First-principles data

optB88-vdW//rev-vdW-DF2 gives the reaction Al(CH3CH(CH2)CH3)(acac)* → Al(CH3CH(CH2)CH3)* + acac* on Al/Cu-terminated θ-CuAl2(101) (acac: acetylacetonate) (remark: the same calculation in rev-vdW-DF2 missed its lab check) a barrier height from the adsorbed reactant to the transition state of 1.42 eV.
optB88-vdW//rev-vdW-DF2 predicts that chlorine transfer to the surface (Si2Cl6* → SiCl2SiCl3* + Cl*) on Si-terminated C54-TiSi2(111) with an initial Br adatom density of 8.8 nm⁻² (periodic surface cell of 1.36 square nanometres) (remark: the same calculation in rev-vdW-DF2 missed its lab check on clean surfaces' barriers; the surface itself rearranges; the layer rearranges into a lower form than its reference; the layer has a lower arrangement that the search missed; the barrier may be too high, as the path starts above the reactants' lowest state; counts from the reactant's rearranged layer; the top may be too high, as its layer is in a higher form than the reactant's; the search may have missed a lower arrangement of the layer; may include a further rebuilding of the surface; the layer is metastable; the barrier may be too low, as DFT didn't follow the whole path) has a barrier height from the adsorbed reactant to the transition state of 3.08 eV.
optB88-vdW//rev-vdW-DF2 predicts that PF* → F* + P* on Rh(100) (remark: the same calculation in rev-vdW-DF2 missed its lab check) has a barrier height from the adsorbed reactant to the transition state of 1.33 eV.
rev-vdW-DF2 gives the reaction Ni(CH2CHCH2)(Cp)* → Ni(Cp)* + CH2CHCH2* on Si-terminated NiSi2(111) precovered with 5.2 I per nm² (periodic surface cell of 1.15 square nanometres) (remark: this method missed its lab check on clean surfaces' barriers) a barrier height from the adsorbed reactant to the transition state of 0.68 eV.
r²SCAN+rVV10//rev-vdW-DF2 gives the reaction SiCl4* → SiCl3* + Cl* on Si-terminated PtSi(011) (axes b < a < c) precovered with 3.8 CH2CHCH2 per nm² (periodic surface cell of 1.58 square nanometres) (remark: the same calculation in rev-vdW-DF2 missed its lab check on clean surfaces' barriers; the barrier may be too high, as the path starts above the reactants' lowest state; the barrier may be too low, as DFT didn't follow the whole path) a barrier height from the adsorbed reactant to the transition state of 1.56 eV and a transition-state level on the energy profile, with the gas-phase reactant as zero of 1.03 eV.
RPBE//rev-vdW-DF2 predicts that HCOOH* → HCO* + OH* on ruthenium(10-15) with a preadsorbed acac layer of 1.8 acac per nm² (1.69 nm² cell, acac: acetylacetonate) has a barrier height from the adsorbed reactant to the transition state of 0.45 eV and a reverse barrier height, Eb,rev, from products at infinite separation on the surface of 1.45 eV.
optB88-vdW//rev-vdW-DF2 gives the reaction MoCp(CO)2(NO)* → MoCp(CO)(NO)* + CO* on Mo(110) precovered with 9.1 CO per nm² (periodic surface cell of 1.75 square nanometres) (remark: the same calculation in rev-vdW-DF2 missed its lab check on clean surfaces' barriers; an adsorbed state may be short-lived; the barrier may be too high, as the path starts above the reactants' lowest state) a barrier height from the adsorbed reactant to the transition state of 1.61 eV.
r²SCAN+rVV10//rev-vdW-DF2 predicts that the reaction RuCp2* → Ru(cyclo[CCHCHCHCH])(Cp)* + H* on Al-terminated RuAl(100) precovered with 6.2 CH3 per nm² (periodic surface cell of 1.61 square nanometres) (remark: the same calculation in rev-vdW-DF2 missed its lab check on clean surfaces' barriers) has a barrier height from the adsorbed reactant to the transition state of 1.53 eV, a transition-state level on the energy profile, with the gas-phase reactant as zero of 0.71 eV and a coverage-induced shift of the transition-state energy from its clean-surface value, both relative to the gas phase of 0.27 eV.
rev-vdW-DF2 gives the reaction Ni(CH3C(O)CHC(CH2)O)* → Ni* + CH3C(O)CHC(CH2)O* on Ni/Si-terminated NiSi(010) (axes b < a < c) (remark: this method missed its lab check) a barrier height from the adsorbed reactant to the transition state of 0.25 eV.
optB88-vdW//rev-vdW-DF2 gives the reaction Ni(tmeda)Cl2* → Ni(CH3N(CH2)CH2CH2N(CH3)CH3)Cl2* + H* on Al-terminated Ni2Al3(10-11) (tmeda: tetramethylethylenediamine) (remark: the same calculation in rev-vdW-DF2 missed its lab check; it probably has a faster way to split) a barrier height from the adsorbed reactant to the transition state of 1.40 eV and a transition-state level on the energy profile, with the gas-phase reactant as zero of -3.63 eV.
r²SCAN+rVV10//rev-vdW-DF2 predicts that the reaction Hf(NH3)CpCl* → Hf(HCl)(NH2)(Cp)* on Hf/N-terminated HfN(100) (remark: the same calculation in rev-vdW-DF2 missed its lab check; only an estimate, as no saddle converged; a reactant or product has no intact minimum) has a barrier height from the adsorbed reactant to the transition state of 1.93 eV.
RPBE//rev-vdW-DF2 predicts that the reaction Ir(EtCp)(cod)* → Ir(cyclo[C(CHCH3)CHCHCHCH])(cod)* + H* on Ir(111) precovered with 5.6 CO per nm² (1.61 nm² cell, cod: 1,5-cyclooctadiene) (remark: the barrier may be too high, as the path starts above the reactants' lowest state; only an estimate, as no saddle converged; the reactant is unbound in this method, so this means little) has a barrier height from the adsorbed reactant to the transition state of 1.23 eV.
r²SCAN+rVV10//rev-vdW-DF2 predicts that the reaction Al(N(CH3)2)* → Al* + N(CH3)2* on Al-terminated NiAl(100) (remark: the same calculation in rev-vdW-DF2 missed its lab check) has a barrier height from the adsorbed reactant to the transition state of 0.95 eV.
optB88-vdW//rev-vdW-DF2 predicts that the reaction SiHN(CH3)2* → N(CH3)2* + SiH* on Sc/Si-terminated ScSi(010) (axes c < a < b) (remark: the same calculation in rev-vdW-DF2 missed its lab check) has a barrier height from the adsorbed reactant to the transition state of 0.32 eV.
rev-vdW-DF2 predicts that SiHCl3* → SiHCl2* + Cl* on the Si-terminated Mo3Si(110) surface with 3.0 CO/nm² preadsorbed (periodic surface cell of 1.35 square nanometres) (remark: this method missed its lab check on clean surfaces' barriers; DFT didn't follow the whole path) has a barrier height from the adsorbed reactant to the transition state of 0.10 eV and a reverse barrier height, Eb,rev, from products at infinite separation on the surface of 1.03 eV.
rev-vdW-DF2 gives the reaction Hf(CH3)2Cp2* → Hf(CH3)2(Cp)* + (Cp)* on Si-terminated HfSi(210) (axes b < c < a) (remark: this method missed its lab check; DFT didn't follow the whole path) a barrier height from the adsorbed reactant to the transition state of 1.18 eV and a transition-state level on the energy profile, with the gas-phase reactant as zero of -0.10 eV.
RPBE//rev-vdW-DF2 predicts that SiH3CH3(a) → CH3(a) + SiH3(a) on Si-terminated CoSi2(111) with 3.6 adsorbed CO per nm² (periodic surface cell of 1.12 square nanometres) (remark: the reactant is unbound in this method, so this means little) has a barrier height from the adsorbed reactant to the transition state of 2.12 eV.
optB88-vdW//rev-vdW-DF2 gives the reaction TaBr5* → TaBr4* + Br* on Al-terminated Al3Ta(110) precovered with 3.6 CH3CH(CH2)CH3 per nm² (1.4 nm² cell) (remark: the same calculation in rev-vdW-DF2 missed its lab check on clean surfaces' barriers; the layer rearranges into a higher form than its reference, and a lower one may exist) a barrier height from the adsorbed reactant to the transition state of 0.47 eV.
rev-vdW-DF2 predicts that SiI3OCH3* dissociation to CH3O* and SiI3* on the Si termination of ZrSi2(021) (c < a < b setting) (remark: this method missed its lab check; the path may rise further; only an estimate, as no saddle converged; further bonds break past the saddle) has a barrier height from the adsorbed reactant to the transition state of 0.15 eV and a transition-state level on the energy profile, with the gas-phase reactant as zero of -0.71 eV.
optB88-vdW//rev-vdW-DF2 gives the reaction AlH3(N(CH3)3)* → AlH3* + N(CH3)3* on Al/Sc-terminated Al3Sc(111) precovered with 2.5 (MeCp) per nm² (periodic surface cell of 2.03 square nanometres) (remark: the same calculation in rev-vdW-DF2 missed its lab check on clean surfaces' barriers; the surface itself rearranges; the layer rearranges into a higher form than its reference, and a lower one may exist; it may split as it lands; may include a further rebuilding of the surface) a barrier height from the adsorbed reactant to the transition state of 0.56 eV.
rev-vdW-DF2 predicts that SiH3N(CH3)2* → N(CH3)2* + SiH3* on silicon-terminated tetragonal WSi2(112) with 6.4 preadsorbed Br/nm² (periodic surface cell of 1.24 square nanometres) (remark: this method missed its lab check on clean surfaces' barriers; the surface itself rearranges; the layer has a lower arrangement that the search missed) has a barrier height from the adsorbed reactant to the transition state of 1.77 eV.
rev-vdW-DF2 predicts that the elementary step AlCl2* → AlCl* + Cl* on the Al/Cu-terminated η2-CuAl(001) surface, with cell axes ordered b < c < a (remark: this method missed its lab check) has a barrier height from the adsorbed reactant to the transition state of 0.42 eV.
rev-vdW-DF2 gives Al(C2H5)Br2* → AlBr2* + C2H5* on aluminum-terminated D0₂₃-phase ZrAl3(110) (remark: this method missed its lab check; the saddle is mainly another motion than the bond's breaking) a barrier height from the adsorbed reactant to the transition state of 0.33 eV and a transition-state level on the energy profile, with the gas-phase reactant as zero of -1.77 eV.
RPBE//rev-vdW-DF2 gives the surface reaction in which adsorbed Zn(hfac) on Cu(111) splits into Zn* and hfac* (hfac: hexafluoroacetylacetonate) (remark: only an estimate, as no saddle converged) a barrier height from the adsorbed reactant to the transition state of 2.58 eV.